Simulation summary

At the rev-vdW-DF2 level, the reaction Ir(EtCp)(chd)* → Ir(chd)* + (EtCp)* on Ir(211) precovered with 7.7 NH per nm² (1.82 nm² cell, chd: 1,3-cyclohexadiene) shows a Ir-C distance in the transition state (breaking bond) of 2.45 Å, a magnitude of the transition state's imaginary frequency (rigid slab) of 423 cm-1, a net Bader charge on the adsorbate in the transition state of -0.37 e and a zero-point correction to the forward barrier of -0.07 eV.